Relaxed structures from a DFT study of Ni on In's site at the P core of the 90° Shockley partial in InP (F-43m)

They can include metastable forms and reference structures, such as a clean host or a free molecule. Learned potentials proposed many of the starting structures, and made any amorphous part.

The defect in the dipole's cell (In287NiP288, net moment 3 μB), relaxed in r2SCAN:
576
Lattice="20.4103 -20.5032 0.021 22.9027 20.5032 -0.0398 0 0 16.707" pbc="T T T"
P 11.418 -10.677 0.022
P 21.141 -7.262 0.002
P 28.322 -7.256 -0.001
In 8.951 -6.381 0.016
In 23.554 -6.398 -0.001
In 30.72 -6.384 0.021
P 31.036 -3.85 0.006
P 37.689 -3.928 0.004
P 8.854 -3.821 0.016
P 23.708 -3.838 -0.005
In 3.96 -2.987 0.006
In 18.936 -2.989 -0.003
P 19.353 -0.451 -0.008
In 8.18 0.418 0.045
P 36.882 2.929 -0.008
P 22.069 2.99 -0.012
In 17.374 3.909 -0.007
In 24.49 3.863 -0.015
P 24.597 6.419 -0.007
P 31.884 6.35 0.038
P 17.433 6.451 0.005
In 34.307 7.239 -0.008
In 19.829 7.286 -0.005
In 27.021 7.26 -0.001
P 12.647 9.795 -0.013
P 19.836 9.835 0.004
P 27.051 9.823 -0.006
In 15.033 10.656 0.033
In 22.232 10.694 -0.009
In 29.472 10.674 0.007
P 29.44 13.24 -0.014
P 22.178 13.251 -0.014
In 17.373 14.034 0
In 24.582 14.101 -0.021
In 19.625 17.491 -0.031
P 3.548 -0.444 0.056
In 31.875 3.767 0.106
P 14.988 13.194 0.092
In 14.552 0.602 0.185
Ni 33.118 -2.957 0.296
P 33.928 -0.831 0.882
In 12.032 0.603 1.486
P 35.996 -0.636 1.749
P 12.751 -3.728 1.935
In 12.672 -6.312 2.033
In 29.72 -3.072 2.02
P 30.052 -0.51 1.992
In 25.395 0.441 1.985
In 40.846 0.441 2.038
P 11.424 3.045 2.017
In 6.753 3.9 2.033
In 9.064 7.29 2.03
P 22.85 20.056 2.043
P 17.626 -17.511 2.089
In 20.034 -16.651 2.094
P 19.914 -14.096 2.092
P 27.084 -14.061 2.068
In 15.028 -13.275 2.098
In 22.319 -13.239 2.09
P 15.038 -10.692 2.093
P 22.29 -10.683 2.087
P 29.45 -10.677 2.076
In 31.86 -9.885 2.087
In 10.214 -9.777 2.116
In 17.464 -9.829 2.095
In 24.69 -9.818 2.086
P 31.843 -7.359 2.086
P 17.521 -7.26 2.099
P 24.73 -7.264 2.084
P 10.231 -7.187 2.103
In 19.949 -6.406 2.092
In 27.134 -6.417 2.077
P 27.288 -3.863 2.054
P 5.22 -3.823 2.106
P 20.107 -3.844 2.097
In 36.446 -3.156 2.078
In 22.538 -2.971 2.079
In 7.642 -2.93 2.141
In 15.277 -2.942 2.06
P 15.88 -0.445 2.119
P 22.946 -0.428 2.056
In 4.779 0.431 2.13
In 18.264 0.438 2.101
P 4.394 2.975 2.071
P 18.5 2.991 2.082
P 25.708 2.99 2.06
In 35.543 3.704 2.075
In 28.168 3.815 2.069
In 20.899 3.858 2.081
In 13.786 3.954 2.053
P 35.509 6.307 2.067
P 21.001 6.413 2.085
P 28.242 6.386 2.081
P 13.839 6.482 2.083
In 30.679 7.225 2.131
In 16.242 7.282 2.094
In 23.404 7.28 2.083
P 16.237 9.824 2.114
P 23.432 9.839 2.083
P 30.705 9.811 2.096
In 18.63 10.67 2.094
In 25.844 10.693 2.082
P 18.578 13.217 2.095
P 25.808 13.256 2.072
In 20.961 14.087 2.077
In 28.224 14.117 2.077
P 20.831 16.642 2.059
In 23.217 17.507 2.051
In 34.189 -6.424 2.188
P 34.037 -3.886 2.155
P 33.045 2.843 2.228
P 7.239 -0.387 2.254
In 32.392 0.345 2.575
P 12.321 -0.431 3.876
In 28.846 0.411 4.023
In 37.073 0.41 3.973
In 26.137 -2.993 4.139
In 11.634 -2.904 4.093
P 26.453 -0.443 4.124
P 39.566 -0.438 4.058
P 14.923 2.982 4.123
P 36.85 2.961 4.147
P 7.882 3.104 4.144
In 39.284 3.83 4.13
In 10.268 3.954 4.117
P 10.258 6.489 4.12
P 24.433 16.645 4.144
In 19.605 17.521 4.124
P 21.229 -17.522 4.181
In 23.625 -16.658 4.182
P 16.277 -14.11 4.18
P 23.507 -14.106 4.179
In 18.696 -13.251 4.178
In 25.9 -13.247 4.173
P 11.421 -10.691 4.194
P 18.68 -10.689 4.177
P 25.855 -10.698 4.174
In 28.252 -9.866 4.168
In 13.834 -9.778 4.172
In 21.094 -9.831 4.175
P 21.147 -7.271 4.174
P 28.251 -7.329 4.172
P 13.863 -7.19 4.153
In 30.666 -6.588 4.178
In 16.314 -6.372 4.182
In 23.555 -6.402 4.169
In 9.027 -6.256 4.194
P 30.653 -4.07 4.154
P 37.667 -3.904 4.184
P 16.435 -3.804 4.19
P 23.717 -3.846 4.158
P 9.062 -3.645 4.198
In 3.934 -2.999 4.185
In 18.906 -2.968 4.178
P 3.545 -0.453 4.176
P 19.348 -0.432 4.226
In 1.135 0.431 4.152
In 14.719 0.416 4.203
In 21.788 0.438 4.17
P 29.359 2.936 4.177
P 22.082 2.989 4.164
In 17.313 3.847 4.165
In 24.505 3.854 4.152
P 31.883 6.324 4.235
P 17.403 6.403 4.181
P 24.612 6.417 4.165
In 34.308 7.221 4.161
In 12.655 7.303 4.169
In 19.802 7.257 4.173
In 27.035 7.274 4.165
P 12.638 9.836 4.174
P 19.822 9.81 4.178
P 27.076 9.845 4.165
In 15.034 10.663 4.196
In 22.218 10.679 4.172
In 29.5 10.72 4.175
P 14.993 13.205 4.229
P 22.168 13.236 4.165
P 29.506 13.305 4.159
In 17.376 14.051 4.185
In 24.57 14.089 4.159
In 31.861 3.732 4.313
In 32.966 -3.144 4.381
In 8.35 0.592 4.372
P 32.267 -0.657 5.091
In 10.867 0.598 5.673
P 30.193 -0.638 5.934
P 36.136 -0.506 6.136
In 40.816 0.428 6.146
In 29.609 -3.13 6.228
In 22.551 -2.98 6.249
In 25.363 0.452 6.239
P 11.432 3.046 6.18
P 25.69 2.998 6.25
In 20.891 3.845 6.25
In 28.135 3.844 6.238
In 13.823 3.875 6.222
P 13.833 6.425 6.24
In 9.066 7.285 6.222
P 25.798 13.239 6.246
In 20.958 14.096 6.248
In 28.214 14.095 6.242
P 20.814 16.655 6.221
In 23.205 17.517 6.226
P 22.852 20.07 6.194
P 17.601 -17.521 6.262
In 20.016 -16.664 6.267
P 19.903 -14.106 6.27
P 27.084 -14.065 6.274
In 22.31 -13.251 6.269
In 15.07 -13.231 6.268
P 15.054 -10.661 6.257
P 22.279 -10.692 6.268
P 29.45 -10.676 6.261
In 31.853 -9.866 6.289
In 10.217 -9.781 6.28
In 17.481 -9.818 6.263
In 24.679 -9.828 6.26
P 17.534 -7.256 6.256
P 24.712 -7.276 6.262
P 31.843 -7.332 6.297
P 10.232 -7.191 6.279
In 19.96 -6.405 6.26
In 27.117 -6.448 6.262
In 12.671 -6.313 6.265
P 5.199 -3.851 6.265
P 27.209 -3.896 6.256
P 20.119 -3.847 6.252
P 12.743 -3.724 6.271
In 36.497 -3.057 6.274
In 7.613 -2.943 6.265
In 15.251 -2.922 6.302
P 7.015 -0.444 6.315
P 22.948 -0.438 6.257
In 4.635 0.43 6.29
In 18.123 0.44 6.306
P 4.385 2.983 6.256
P 18.479 2.985 6.257
In 35.636 3.83 6.275
In 6.756 3.892 6.26
P 20.996 6.404 6.26
P 28.233 6.406 6.26
P 35.556 6.394 6.253
In 30.669 7.246 6.299
In 16.224 7.275 6.266
In 23.402 7.267 6.252
P 16.225 9.824 6.286
P 23.428 9.828 6.258
P 30.702 9.825 6.267
In 18.625 10.657 6.265
In 25.841 10.678 6.253
P 18.579 13.205 6.265
In 34.233 -6.51 6.362
P 15.657 -0.381 6.418
P 33.219 2.922 6.425
P 34.171 -3.97 6.453
In 33.842 0.437 6.797
P 10.571 -0.448 8.049
In 29.145 0.423 8.178
In 37.358 0.398 8.173
In 25.894 -13.201 8.348
In 28.278 -9.816 8.347
P 13.897 -7.235 8.329
P 16.491 -3.845 8.346
P 23.708 -3.838 8.347
In 18.942 -2.99 8.35
In 26.12 -2.964 8.34
In 11.274 -2.925 8.264
P 19.355 -0.451 8.345
P 39.748 -0.456 8.283
P 26.647 -0.434 8.255
In 21.767 0.44 8.328
P 36.878 2.932 8.347
P 7.934 2.984 8.325
P 22.071 2.988 8.341
P 29.394 2.968 8.307
P 14.992 3.112 8.337
In 39.289 3.847 8.325
In 10.291 3.906 8.28
In 17.372 3.918 8.346
In 24.493 3.861 8.337
P 10.254 6.447 8.303
P 24.598 6.417 8.346
In 34.308 7.24 8.346
In 12.655 7.261 8.328
In 19.826 7.29 8.349
P 12.645 9.798 8.341
P 27.052 9.821 8.347
In 22.228 10.696 8.345
P 29.44 13.237 8.338
P 22.171 13.254 8.341
In 24.577 14.102 8.333
P 24.441 16.659 8.317
In 19.624 17.49 8.326
P 21.22 -17.524 8.357
In 23.614 -16.658 8.362
P 16.28 -14.095 8.362
P 23.512 -14.1 8.357
In 18.699 -13.241 8.361
P 11.418 -10.676 8.375
P 18.676 -10.678 8.358
P 25.874 -10.654 8.35
In 13.843 -9.808 8.353
In 21.091 -9.823 8.355
P 21.141 -7.262 8.355
P 28.305 -7.265 8.355
In 8.951 -6.382 8.369
In 16.338 -6.401 8.35
In 23.554 -6.399 8.352
In 30.707 -6.431 8.377
P 30.784 -3.867 8.367
P 37.678 -3.927 8.362
P 8.854 -3.822 8.369
In 3.953 -2.988 8.36
P 3.546 -0.445 8.411
In 1.112 0.424 8.353
In 8.18 0.416 8.396
P 31.885 6.349 8.389
P 17.429 6.461 8.357
In 27.022 7.257 8.352
P 19.831 9.839 8.359
In 15.036 10.646 8.387
In 29.473 10.671 8.359
P 14.993 13.192 8.445
In 17.382 14.031 8.353
In 14.552 0.603 8.54
In 31.873 3.766 8.461
In 33.187 -3.09 8.643
P 33.932 -0.616 9.249
In 12.034 0.604 9.834
P 36.003 -0.634 10.096
P 12.752 -3.727 10.287
In 25.394 0.44 10.34
P 17.624 -17.511 10.444
In 20.033 -16.651 10.448
P 19.913 -14.097 10.446
P 27.084 -14.061 10.422
In 22.318 -13.241 10.444
P 15.038 -10.691 10.447
P 22.287 -10.684 10.441
P 29.449 -10.677 10.431
In 31.859 -9.889 10.444
In 17.465 -9.828 10.449
In 24.687 -9.82 10.442
P 24.725 -7.266 10.439
In 19.95 -6.406 10.446
In 27.128 -6.421 10.441
In 12.672 -6.311 10.386
P 27.242 -3.864 10.43
In 22.543 -2.972 10.436
In 15.28 -2.942 10.412
P 30.053 -0.502 10.355
P 22.947 -0.429 10.409
In 40.846 0.442 10.397
P 4.394 2.975 10.425
P 11.425 3.046 10.369
P 18.499 2.993 10.433
P 25.71 2.989 10.414
In 35.541 3.71 10.435
In 28.17 3.812 10.425
In 6.754 3.899 10.386
In 20.9 3.858 10.433
In 13.787 3.955 10.405
P 35.508 6.311 10.423
P 21 6.414 10.437
P 28.243 6.383 10.434
P 13.839 6.483 10.436
In 9.064 7.289 10.384
In 23.404 7.28 10.435
P 23.432 9.839 10.434
P 30.706 9.81 10.449
In 25.844 10.693 10.433
P 25.807 13.255 10.424
In 20.957 14.089 10.435
In 28.224 14.116 10.429
P 20.815 16.645 10.426
In 23.206 17.506 10.409
P 22.848 20.056 10.399
In 15.028 -13.273 10.452
In 10.215 -9.777 10.469
P 31.844 -7.356 10.45
P 17.521 -7.26 10.453
P 10.232 -7.188 10.455
P 5.218 -3.824 10.457
P 20.111 -3.844 10.451
In 36.499 -3.151 10.475
In 29.644 -3.044 10.464
In 7.641 -2.931 10.493
P 15.881 -0.445 10.472
In 4.779 0.43 10.483
In 18.265 0.439 10.453
In 30.679 7.224 10.484
In 16.24 7.289 10.451
P 16.23 9.834 10.481
In 18.626 10.673 10.451
P 18.571 13.223 10.457
In 34.223 -6.521 10.59
P 7.239 -0.388 10.606
P 33.034 2.874 10.602
P 34.146 -3.988 10.796
In 32.358 0.398 11.016
P 12.317 -0.43 12.227
In 11.634 -2.904 12.445
P 39.558 -0.438 12.412
In 28.835 0.411 12.396
In 37.067 0.416 12.356
P 21.23 -17.521 12.534
In 23.626 -16.658 12.535
P 16.276 -14.11 12.534
P 23.507 -14.106 12.533
In 18.695 -13.251 12.533
In 25.9 -13.247 12.527
P 11.421 -10.689 12.549
P 18.679 -10.689 12.531
P 25.856 -10.698 12.528
In 28.253 -9.865 12.525
In 13.834 -9.778 12.527
In 21.093 -9.832 12.53
P 21.145 -7.272 12.529
P 28.252 -7.328 12.53
P 13.863 -7.19 12.506
In 16.314 -6.372 12.536
In 23.553 -6.403 12.527
In 9.028 -6.256 12.546
P 30.657 -4.067 12.539
P 16.435 -3.805 12.543
P 23.709 -3.847 12.525
P 9.062 -3.645 12.55
In 3.935 -2.999 12.537
In 18.906 -2.968 12.53
In 26.127 -2.992 12.529
P 3.547 -0.453 12.53
P 26.444 -0.442 12.482
In 1.135 0.431 12.508
In 21.788 0.438 12.523
P 29.36 2.936 12.537
P 14.923 2.981 12.475
P 22.082 2.988 12.516
P 36.847 2.964 12.505
P 7.884 3.104 12.497
In 17.313 3.846 12.516
In 39.283 3.831 12.485
In 24.506 3.854 12.505
In 10.27 3.955 12.469
P 17.404 6.402 12.534
P 24.613 6.417 12.516
P 10.258 6.489 12.475
In 34.309 7.223 12.519
In 12.656 7.303 12.523
In 19.802 7.257 12.526
In 27.035 7.274 12.518
P 12.64 9.836 12.53
P 19.823 9.81 12.531
P 27.077 9.844 12.517
In 22.218 10.679 12.524
In 29.5 10.721 12.527
P 22.168 13.236 12.519
P 29.506 13.305 12.511
In 24.57 14.089 12.511
P 24.434 16.645 12.496
In 19.598 17.522 12.506
In 30.667 -6.585 12.55
P 37.656 -3.894 12.601
P 19.348 -0.432 12.578
In 14.717 0.416 12.555
P 31.88 6.337 12.597
In 15.037 10.659 12.582
In 17.372 14.058 12.552
In 8.35 0.592 12.724
In 31.858 3.751 12.696
P 14.996 13.199 12.66
In 32.951 -3.153 12.949
P 32.251 -0.638 13.484
In 10.869 0.599 14.03
P 30.17 -0.657 14.301
P 36.106 -0.51 14.495
In 40.811 0.428 14.504
P 11.431 3.047 14.534
P 22.85 20.07 14.547
P 17.603 -17.52 14.615
In 20.018 -16.663 14.62
P 19.904 -14.105 14.624
P 27.086 -14.064 14.627
In 15.066 -13.234 14.623
In 22.311 -13.25 14.622
P 15.053 -10.664 14.611
P 22.281 -10.692 14.621
P 29.454 -10.675 14.615
In 31.858 -9.861 14.644
In 10.217 -9.78 14.635
In 17.479 -9.82 14.618
In 24.68 -9.827 14.615
P 17.532 -7.258 14.61
P 24.714 -7.275 14.617
P 10.231 -7.19 14.632
In 19.958 -6.405 14.615
In 27.119 -6.445 14.624
In 12.671 -6.313 14.618
P 5.202 -3.851 14.616
P 27.236 -3.895 14.628
P 20.112 -3.848 14.608
P 12.742 -3.724 14.623
In 22.541 -2.979 14.61
In 7.616 -2.944 14.617
P 22.944 -0.437 14.612
In 4.638 0.432 14.643
In 25.358 0.455 14.599
P 4.387 2.984 14.609
P 18.48 2.983 14.608
P 25.688 3.001 14.605
In 20.891 3.844 14.602
In 28.133 3.847 14.597
In 35.624 3.82 14.636
In 6.757 3.893 14.613
In 13.823 3.874 14.575
P 13.834 6.423 14.594
P 20.997 6.403 14.611
P 28.231 6.409 14.614
P 35.554 6.388 14.608
In 9.067 7.288 14.577
In 16.227 7.264 14.624
In 23.402 7.267 14.604
P 23.43 9.827 14.609
P 30.7 9.831 14.623
In 18.629 10.657 14.62
In 25.842 10.678 14.605
P 18.583 13.204 14.624
P 25.8 13.239 14.597
In 20.96 14.094 14.604
In 28.215 14.095 14.594
P 20.828 16.653 14.581
In 23.214 17.519 14.58
P 31.848 -7.332 14.658
In 29.662 -3.174 14.673
In 36.4 -3.071 14.682
In 15.25 -2.923 14.654
P 7.019 -0.445 14.669
In 18.123 0.438 14.658
In 30.665 7.254 14.659
P 16.234 9.809 14.654
In 34.206 -6.412 14.764
P 15.655 -0.382 14.77
P 33.215 2.899 14.791
P 34.06 -3.886 15.098
In 33.816 0.397 15.24
P 10.571 -0.449 16.406
In 29.145 0.425 16.53
In 37.34 0.387 16.528
In 11.275 -2.926 16.618
P 39.74 -0.455 16.635
P 26.644 -0.434 16.61
In 10.29 3.906 16.634
P 21.222 -17.523 16.71
In 23.616 -16.656 16.715
P 16.281 -14.096 16.715
P 23.514 -14.098 16.71
In 18.699 -13.241 16.714
In 25.897 -13.197 16.701
P 18.677 -10.678 16.711
P 25.881 -10.65 16.703
In 13.843 -9.809 16.706
In 21.092 -9.823 16.709
In 28.286 -9.805 16.699
P 13.895 -7.235 16.683
In 16.337 -6.402 16.704
P 16.487 -3.845 16.701
In 26.123 -2.967 16.696
In 1.113 0.426 16.704
In 21.765 0.441 16.683
P 7.934 2.984 16.679
P 29.393 2.971 16.663
P 14.991 3.111 16.691
In 39.289 3.846 16.678
P 10.255 6.446 16.657
In 12.656 7.26 16.682
P 24.451 16.659 16.669
